{"compound": "single Mn atom on freestanding 1T-HfS2 monolayer with one S vacancy in the top S layer", "system": "where it lands from above, in a periodic sheet of 47 atoms", "method": "r2SCAN+rVV10", "remark": "the spin state depends on the k-mesh", "highest occupied level relative to vacuum on the atom side [eV]": -4.93, "lowest unoccupied level relative to vacuum on the atom side [eV]": -4.75}
{"compound": "gaseous LaCl", "system": "name: lanthanum monochloride", "method": "CCSD(T)//ωB97X-D3(BJ)", "remark": "a ground state's spin is unsure; not a one-electron transition, so may not be a spectrum's first strong band", "VIE [eV]": 5.76}
{"compound": "B3-type AlN with cation-site occupancies of 16.7% B and 16.7% Y", "system": "stress-free, one quasi-random Al32B8Y8N48 cell", "method": "HSE06 on r2SCAN+rVV10 geometries", "remark": "not checked against measurements", "VBO vs. wurtzite phase, anion-site alignment [eV]": 0.19, "conduction band minimum relative to that of the wurtzite phase, anion-aligned [eV]": -0.35}
{"compound": "excess K atom in non-crystalline Al2SiO5", "system": "charge +1, Fermi level at mid-gap, mean over cells' lowest sites", "method": "r2SCAN+rVV10 on r2SCAN geometries", "remark": "not checked against measurements; a learned potential made the glass", "E_sol (ref. bulk K) [eV]": -2.66, "solution energy relative to a free K atom [eV]": -3.58}
{"compound": "HfO2 with the monoclinic P21/c structure, Al acceptors on 6.25% of the cation sublattice, O-site vacancies (1.56%) providing charge compensation", "system": "clamped to the polar phase's (001) plane at -2% biaxial strain, in its own lowest orientation, one quasi-random Hf30Al2O63 cell", "method": "r²SCAN", "remark": "not checked against measurements", "total energy relative to the ferroelectric orthorhombic (Pca2_1) film [meV per formula unit]": -47.0}
{"compound": "polar orthorhombic (Pca21) HfO2 with Ba on 3.12% of the cation sites and compensating vacancies on 1.56% of the O sites", "system": "(001) film at +1% biaxial strain, one quasi-random Hf31BaO63 cell, single domain, axis 1 the long one and 3 along the polarization as counted from fluorite", "method": "PBEsol", "remark": "not checked against measurements", "piezoelectric charge constant d33,f of a clamped film, perpendicular to the film plane [pm/V]": -4.72}
{"compound": "monoclinic GaInO4Zn", "space_group": "P2/m", "system": "(N_O + V_O) complex, Ga and Zn ordered in rows, charge 0, spin 1/2, on the O site with 2 Ga and 2 Zn at a mean 1.99 Å and the O site with 2 Ga and 2 Zn at a mean 2.03 Å, about C1 symmetry, nucleus: N with 2 Ga at 1.86 to 1.92 Å and 2 Zn at 1.98 to 2.00 Å, part of the defect, 3.77 Å from the atom with the most spin", "method": "PBEsol on HSE06 geometries", "remark": "this charge is never the stable one", "a_iso(¹⁴N) [MHz]": 18.4, "¹⁴N anisotropic hyperfine constant b (A∥ = a + 2b) [MHz]": 2.66, "¹⁴N quadrupole coupling constant e²qQ/h [MHz]": 0.97, "net unpaired spin inside the atomic Voronoi polyhedron [electrons]": 0.057}
{"compound": "suspended 6-cation-layer-thick TiO2 membrane cut parallel to the (112) plane of anatase (I41/amd)", "system": "at +2% biaxial strain, bare", "method": "one-shot HSE06 on r2SCAN+rVV10 orbitals and geometries", "remark": "not checked against measurements; the k-mesh can miss a band edge", "IP (average of both sides) [eV]": 8.84}
{"compound": "AlMe2Cl adsorbed on fluorinated α-Al2O3(0001), with 5.1 terminal F and 5.1 bridging F per nm²", "system": "coverage 0.73 per nm², intact", "method": "r2SCAN+rVV10", "Q_Bader(adsorbate), net [e]": 0.10, "ΔE_vac on adsorption [eV]": -0.95}
{"compound": "unmodified WO3(001) in the monoclinic phase", "system": "ordered monolayer of the thiol C11H24OS (R-SH → RS* + H*, R = 11-hydroxyundecyl, H* on a surface anion), 1.84 molecules per nm², 1 per cell", "method": "rev-vdW-DF2", "remark": "this kind of calculation missed its lab check; such changes were mostly too negative; protons moved, so the layer isn't quite the equation's product", "ΔΦ (vacuum level shift, no band bending) [eV]": -1.59}
{"compound": "reaction of adsorbed MoO(NH2)Cl with adsorbed H to produce adsorbed MoO(NH2) and HCl on the Mo/N-terminated (001) surface of β-Mo2N", "method": "optB88-vdW//rev-vdW-DF2", "remark": "the same calculation in rev-vdW-DF2 missed its lab check; only an estimate, as no saddle converged", "activation energy relative to the separately adsorbed reactants [eV]": 3.33}
{"compound": "O solute diffusion along the fcc-Rh Σ7 (321)/[-111] symmetric tilt GB", "method": "PBEsol", "remark": "the same calculation in r2SCAN missed its lab check", "sum of migration energy along [-111] and any defect formation energy [eV]": 0.64, "sum of migration energy along [1-45] and any defect formation energy [eV]": 1.00, "change in diffusion activation energy from bulk to boundary (direction of lowest activation energy) [eV]": -0.84, "effective boundary activation energy with segregation, Q_gb + E_seg, minus the bulk activation energy (lowest-Q direction) [eV]": -2.06}
{"compound": "the reactant complex of the gas-phase protolysis TiBr4 + (CH3)2NNH2 → Ti(CH3N(CH3)NH)Br3 + HBr", "system": "singlet", "method": "ωB97X-D3(BJ)", "ΔS with respect to the free reactants at 298 K and 1 bar [J/(mol K)]": -177.5, "sum of Hirshfeld atomic charges Σq over the fragment from reactant 1 [e]": -0.42}
{"compound": "clean (100) surface of TiN", "system": "C atom (bonded to 3 H and Ga; one of 2 alike) of intact adsorbed GaMe3, coverage 0.86 per nm²", "method": "r2SCAN ΔSCF on r2SCAN+rVV10 geometries", "remark": "not checked against measurements; the hole is probably overscreened in this small cell", "C 1s core-level shift relative to C bonded to 3 H and Ga in gas-phase GaMe3, with the work function of the adsorbate-free surface added [eV]": -2.20, "final-state (screening) part of the C 1s shift (relative to C bonded to 3 H and Ga in gaseous GaMe3, after adding the adsorbate-free surface's work function) [eV]": -2.03}
{"compound": "orthorhombic GeLuRu", "space_group": "Pnma", "system": "r2SCAN structure, axes b < a < c", "method": "r2SCAN with spin–orbit coupling", "ballistic conductance per unit area across the (001) plane [×10¹⁵ S/m²]": 0.469, "ballistic conductance per unit area across the (100) plane [×10¹⁵ S/m²]": 0.320, "ballistic conductance per unit area across the (010) plane [×10¹⁵ S/m²]": 0.624, "ballistic conductance per unit area across the (110) plane [×10¹⁵ S/m²]": 0.557, "ballistic conductance per unit area across the (101) plane [×10¹⁵ S/m²]": 0.414, "ballistic conductance per unit area across the (011) plane [×10¹⁵ S/m²]": 0.602}
{"compound": "cubic Al", "space_group": "Fm-3m", "system": "(111) cleavage with Sc replacing Al atoms at the fracture plane, 3.63 Sc per nm² or 1 per 4 primitive cells of the plane, neutral cell, cut between atomic planes 2.30 Å apart", "method": "RPBE on rescaled r2SCAN geometries", "remark": "not checked against measurements", "change in rigid work of separation per Sc atom relative to the pure crystal [eV]": 0.11, "critical stress σ_c for rigid cleavage, estimated at the r²SCAN peak-stress opening [GPa]": 11.2, "relative change in maximum cleavage stress with respect to the pristine crystal, estimated at the separation where the r²SCAN traction peaks [%]": 4.1}
{"compound": "gas-phase reaction Si(CH2tBu)Cl3 → SiCl3 + CH2tBu", "method": "PBE0-D3(BJ)", "Si-L bond length in the reactant (L = leaving ligand, bound through C) [Å]": 1.855, "total Wiberg-Mayer bond order to the dissociating ligand": 0.87, "relaxed force constant of the bond that breaks [N/m]": 287, "sum of Bader atomic charges over the leaving ligand in the reactant [e]": -0.61, "electronic dissociation energy to unrelaxed fragments [kJ/mol]": 412}
{"compound": "(431) twin boundary in θ-CuAl2", "method": "r²SCAN", "remark": "not checked against measurements; may include another fault beside the boundary", "γ_GB [J m-2]": 0.469, "areal excess volume [Å]": -0.03}
{"compound": "CH3NH adsorbed on Co(0001)", "method": "optB88-vdW//rev-vdW-DF2", "remark": "the same calculation in rev-vdW-DF2 missed its lab check", "formation energy referenced to gas-phase CH4, NH3 and H2 [eV]": 0.43}
{"compound": "rutile-structured TiO2 with Ti-site Hf substitution (1 in 8 f.u.)", "system": "(101) film clamped to the lattice of SnO2, space group P1, the ideal rutile cell's axes", "method": "LDA", "remark": "the same calculation in PBEsol on the r2SCAN+rVV10 structure missed its lab check; for one orientation of the dopants", "high-frequency dielectric constant along a": 6.30, "high-frequency relative permittivity ε_∞ in the b direction": 6.27, "ε_∞ (E ∥ c)": 7.96}
{"compound": "m-HfO2", "system": "(F_O + F_i) complex, charge -1, spin 1/2, on the O site with 3 Hf at a mean 2.08 Å, about C1 symmetry, nucleus: Hf with 6 O at 2.12 to 2.23 Å and 2 F at 2.30 to 2.65 Å, with the most spin", "method": "PBEsol on HSE06 geometries", "net unpaired spin inside the atomic Voronoi polyhedron [electrons]": 0.238}
{"compound": "HMe-amd adsorbed on Si-terminated IrSi(011) (axes b < a < c)", "system": "HMe-amd: N,N'-dimethylacetamidine", "method": "r2SCAN+rVV10//rev-vdW-DF2", "remark": "the same calculation in rev-vdW-DF2 missed its lab check on binding energies", "Gibbs free energy change on adsorption (harmonic) at 200 °C and 10 Pa [eV]": -1.12, "Gibbs free energy change on adsorption (harmonic) at 300 °C and 10 Pa [eV]": -0.85, "Gibbs free energy change on adsorption (harmonic) at 400 °C and 10 Pa [eV]": -0.57}
{"compound": "gaseous Si2Br6⁻", "system": "doublet, anion of: hexabromodisilane", "method": "ωB97X-D3(BJ)", "Si-Br bond length (min.) [Å]": 2.252, "maximum Si–Br bond length [Å]": 2.316, "r(Si-Si) [Å]": 2.374}
{"compound": "Ga dangling bond (two As and one O neighbours) near the interface of Al2O3 on Ga-terminated GaAs(001)", "system": "0.5 Å into the GaAs from interface 2, the lower cation-terminated (001) face of GaAs against Al2O3, total charge 0, reaction: Ga• + HF → Ga-F + H", "method": "HISS", "remark": "one path at one site in one model; the released atom ends up bonded, not free; not checked against measurements", "ΔE‡ (forward) [eV]": 0.10, "barrier height for the reverse reaction [eV]": 1.44, "total-energy change from initial to final state [eV]": -1.34}